Task: estimate the DFT-r2SCAN result for Ba2LaF8 (space group Immm).
Answer: log moment slope with log volume 0.01 and hydrostatic bulk modulus 71.7 GPa

Q: What does DFT-r2SCAN give for Sc2Zr4In3N3 (space group C2/c)?
A: The electrons per atom (filled shells, In 5p) is 2.3, the band centre from the Fermi level (filled shells, In 5p) is -2.57 eV, the electrons per atom (filled shells, N 2p) is 4.1 and the band centre from the Fermi level (filled shells, N 2p) is -5.05 eV.